DFT results

Calculations on D023 MnPd3 (I4/mmm) (+2% biaxial strain in the (100) plane) with r²SCAN yield a DOS near EF (about ±0.2 eV) of 0.708 states/eV per atom, a spin polarisation of the electronic states near the Fermi level of -26.57 %, a maximum site-projected spin moment of 4.198 μB, a strain energy of 4.783 meV atom⁻¹ and an average in-plane stress (tensile positive) of 2.415 GPa. When unstrained MnPd3 (long-period Cu3Au-type superlattice, I4/mmm) is measured, the ordered moment is 4.1 μB (powder, for Mn, neutron diffraction).
With HSE06, we obtain for Ge3PdPt5 (#38) a DOS near EF (about ±0.2 eV) of 0.162 states/eV per atom.
Calculations on ordered WGe0.5Sn1.5 (#8) with rev-vdW-DF2 yield a DOS near EF (about ±0.2 eV) of 0.300 states/eV per atom.
With HSE06, we obtain for Co4Ni3Pt3 (#156) (remark: doubtful: the cell isn't fully relaxed) a DOS near EF (about ±0.2 eV) of 0.312 states/eV per atom, a spin polarisation of the electronic states near the Fermi level of -16.21 % and a maximum site-projected spin moment of 2.315 μB.
With optB86b-vdW, we obtain for OTi6 (#162) (+2% [0001] uniaxial strain, lateral dimensions fixed) a DOS near EF (about ±0.2 eV) of 0.828 states/eV per atom.
With LDA, we obtain for FePd2Pt5 (#139) (pressurized to 1.5 GPa) a DOS near EF (about ±0.2 eV) of 1.131 states/eV per atom, a spin polarisation of the electronic states near the Fermi level of -11.84 % and a maximum site-projected spin moment of 3.130 μB.
With r²SCAN, we obtain for CInSSc (#10) (uniaxial [001] strain of +1%) a DOS near EF (about ±0.2 eV) of 0.119 states/eV per atom, a strain energy of 0.899 meV atom⁻¹ and an axial stress under uniaxial loading (tensile positive) of 1.729 GPa.
Calculations on Cr2GeN (P63/mmc) with v2-sregTM yield a DOS near EF (about ±0.2 eV) of 0.674 states/eV per atom, a spin polarisation of the electronic states near the Fermi level of 21.57 % and a maximum site-projected spin moment of 2.176 μB.
With HSE12s+SOC, we obtain for HfZr3Sb2P2 (P3m1) (-1.5% biaxial strain in the (10-10) plane, other dimensions held) a DOS near EF (about ±0.2 eV) of 0.186 states/eV per atom.
Calculations on CdGa3 (#65) (uniaxial [010] strain of +2%) with HSE06 yield a DOS near EF (about ±0.2 eV) of 0.274 states/eV per atom and an avg. Fermi velocity vF of 13.82 10⁵ m/s.
With HLE17, we obtain for CoLa (#194) (remark: doubtful: the run may have ended in a false, metastable or unconverged electronic or spin state) a DOS near EF (about ±0.2 eV) of 1.288 states/eV per atom, an avg. Fermi velocity vF of 1.620 10⁵ m/s, a spin polarisation of the electronic states near the Fermi level of -63.91 % and a maximum site-projected spin moment of 0.899 μB.
Calculations on Nb5V2 (#166) with LDA yield a DOS near EF (about ±0.2 eV) of 1.464 states/eV per atom.
With LDA, we obtain for Co3O5Sr2 (#65) a DOS near EF (about ±0.2 eV) of 0.932 states/eV per atom, a spin polarisation of the electronic states near the Fermi level of -71.34 % and a maximum site-projected spin moment of 1.914 μB.
With HSE12, we obtain for AgPdSn6 (#148) a DOS near EF (about ±0.2 eV) of 0.356 states/eV per atom.
With mBEEF, we obtain for La2MgO6Ta (#148) (remark: doubtful: a missing or small moment may come from starting with too little spin, or none) a DOS near EF (about ±0.2 eV) of 0.430 states/eV per atom.
Calculations on TaSnPtS6 (P3m1) with rev-vdW-DF2 yield a DOS near EF (about ±0.2 eV) of 0.238 states/eV per atom.
With HSE06, we obtain for AgPt4Sb3Sr2 (#115) (uniaxial [001] strain of -4.5%) a DOS near EF (about ±0.2 eV) of 0.318 states/eV per atom.
With r²SCAN, we obtain for TiMnSe8 (P422) a DOS near EF (about ±0.2 eV) of 0.178 states/eV per atom.
Calculations on As4BiLa5 (#139) with LAK yield a DOS near EF (about ±0.2 eV) of 0.055 states/eV per atom.
With r²SCAN, we obtain for RePd5Si (P4/mmm) a DOS near EF (about ±0.2 eV) of 0.537 states/eV per atom, a spin polarisation of the electronic states near the Fermi level of 63.81 % and a maximum site-projected spin moment of 2.452 μB.
Calculations on CrNb6 (#12) (+3% biaxial strain parallel to (010)) with r²SCAN yield a DOS near EF (about ±0.2 eV) of 1.154 states/eV per atom, a strain energy of 18.17 meV atom⁻¹ and an average in-plane stress (tensile positive) of 5.997 GPa.
Calculations on Eu2STe (P4/mmm) with LDA yield a DOS near EF (about ±0.2 eV) of 1.985 states/eV per atom, an avg. Fermi velocity vF of 0.601 10⁵ m/s, a spin polarisation of the electronic states near the Fermi level of 94.16 % and a maximum site-projected spin moment of 6.749 μB.
With TM, we obtain for CSi (#11) (pressurized to 2.5 GPa) a DOS near EF (about ±0.2 eV) of 0.145 states/eV per atom.
With optB88-vdW, we obtain for AuIn2Ti3 (#123) a DOS near EF (about ±0.2 eV) of 0.932 states/eV per atom.